Computed values

Ru5Co3 in P3m1 / PBEsol / magnetic moment 0.43 μB/atom
MnB3 in C2/m / WC / magnetic moment 0.23 μB/atom
(110)-oriented RhCo2Al3 surface in P4/mmm, 4.1 Å thin film / PBEsol / magnetic moment 0.23 μB/atom
Cs2RbCr3Se6 in Cm / r2SCAN+rVV10 / magnetic moment 0.75 μB/atom
(11-20)-oriented FeCo4Ni3 surface in R3m, 3.7 Å thin film / GAM / magnetic moment 1.61 μB/atom
TaCo2In in Fm-3m, (110) surface, 8.6 Å film / mBEEF / magnetic moment 0.51 μB/atom
Cr3MnO8 in Cm / r2SCAN+rVV10 / magnetic moment 0.75 μB/atom
(110)-oriented Co2V2O7 surface in C2/m, 9.8 Å thin film / HSE06 / magnetic moment 0.55 μB/atom
(010)-oriented Co4Ni surface in Immm, 3.5 Å thin film / HSE06 (remark: doubtful: the cells may be in different spin or electronic states, so their differences needn't come from the stated change) / magnetic moment 1.81 μB/atom
(100)-oriented SmScO3 surface in Pnma, 5.7 Å thin film / PBEsol / magnetic moment 1.00 μB/atom
InMnI3, (110) film, about 8 Å thick (on the ordered crystal's own axes) / r2SCAN (remark: not the ground state) / magnetic moment 1.00 μB/atom
Co2Ni2Cu, (10-10) slab, ca. 8 Å thick, in the ordered crystal's own setting / PBEsol / magnetic moment 0.92 μB/atom
CoCu3Al5 in I-4m2, (100) surface, 6.0 Å film / r2SCAN / magnetic moment 0.08 μB/atom
(100)-oriented PbFCl-type CeOCl surface in P4/nmm, 4.0 Å thin film / PBEsol / magnetic moment 0.33 μB/atom
Cr4SnS8 in F-43m / r2SCAN / magnetic moment 0.92 μB/atom
RbTiSe2 in C2/c / PBEsol / magnetic moment 0.25 μB/atom
FePt2Ni, (100) film, about 9 Å thick, with Ru for the outermost Fe / HLE17 / magnetic moment 1.11 μB/atom
(010)-oriented CrPdAs surface in Pnma, 7.5 Å thin film / mBEEF / magnetic moment 1.14 μB/atom
CuAgIrBr6 in R3 / optB86b-vdW / magnetic moment 0.11 μB/atom
beta-H2CoO2, atomically thin sheet, 4 layers thick / r2SCAN+rVV10 / magnetic moment 0.60 μB/atom
Ag2CrO2, (10-10) film, about 10 Å thick, with Na for the outermost Ag / PBEsol / magnetic moment 0.55 μB/atom
LiUN2 in I41/amd / HSE06 / magnetic moment 0.25 μB/atom
1T-CrSe2 / mTASK / magnetic moment 0.77 μB/atom
(100)-oriented MnAg3S4 surface in I-42m, 5.6 Å thin film / r2SCAN / magnetic moment 0.25 μB/atom
NiCl2 in P63mc, atomically thin sheet, 1 monolayer / LDA / magnetic moment 0.67 μB/atom
Mn8Co3NiAl4 in P-43m / HSE06 (remark: doubtful) / magnetic moment 0.43 μB/atom
KNdS2 in R-3m / PBEsol+U / magnetic moment 0.75 μB/atom
Fe4CoGa in P4/mmm / PBEsol / magnetic moment 1.70 μB/atom
Sr3Co2O4Cl2 in I4/mmm, (101) surface, 11.4 Å film / HSE06 (remark: doubtful: the run may have ended in a false, metastable or unconverged electronic or spin state) / magnetic moment 0.42 μB/atom
(001)-oriented Al2VO5 surface in Cmcm, 14.3 Å thin film / N12 / magnetic moment 0.12 μB/atom
Ti2Ag3 in P4/nmm, (110) surface, 4.7 Å film / PBEsol+SOC / magnetic moment 0.36 μB/atom
MnBr2 in P63mc / HSE06 / magnetic moment 1.67 μB/atom